Within strained cells' stresses (r²SCAN), zinc-blende BePo is found to have a longitudinal elastic modulus (AMSET input) of 97 GPa.
chalcopyrite CuGaTe2 [I-42d] was studied in strained cells' stresses (r²SCAN+rVV10), where its longitudinal elastic modulus (AMSET input) equals 94 GPa.
In2Te2S [Cc] was studied in strained cells' stresses (r²SCAN+rVV10), where its longitudinal elastic modulus (AMSET input) equals 39 GPa.
Y3InS6 [R3] was studied in strained cells' stresses (r²SCAN), where its longitudinal elastic modulus (AMSET input) equals 112 GPa.
Within strained cells' stresses (r²SCAN+rVV10), Cd3BeTe4 [I-42m] (temperature: 300, bands: hse06, carriers: electrons, doping: 19) is found to have a longitudinal elastic modulus (AMSET input) of 71 GPa.
β-NaFeO2-type LiGaSe2 was studied in strained cells' stresses (r²SCAN+rVV10), where its longitudinal elastic modulus (AMSET input) equals 66 GPa.
Bi2GeTe4 [R-3m] was studied in strained cells' stresses (r²SCAN+rVV10), where its longitudinal elastic modulus (AMSET input) equals 62 GPa.
LaSc3Se6 [P21/m] was studied in strained cells' stresses (r²SCAN), where its longitudinal elastic modulus (AMSET input) equals 111 GPa.
Within strained cells' stresses (r²SCAN), Cu2InAlSe2S2 [C2] is found to have a longitudinal elastic modulus (AMSET input) of 111 GPa.
Al4SiC4 [Pnma] (temperature: 900, bands: hse06, carriers: holes, doping: 19) was studied in strained cells' stresses (r²SCAN+rVV10), where its longitudinal elastic modulus (AMSET input) equals 362 GPa.
Within strained cells' stresses (r²SCAN), AgGa2AsSe2 [I-4m2] is found to have a longitudinal elastic modulus (AMSET input) of 94 GPa.
MgHg2Te3 [Cc] was studied in strained cells' stresses (r²SCAN+rVV10), where its longitudinal elastic modulus (AMSET input) equals 59 GPa.